{"compound": "KLiZnTe2", "space_group": "I-4m2, #119", "system": "(100) surface, t_film = 8.7 Å", "method": "PBEsol", "surface energy [J/m²]": 0.3}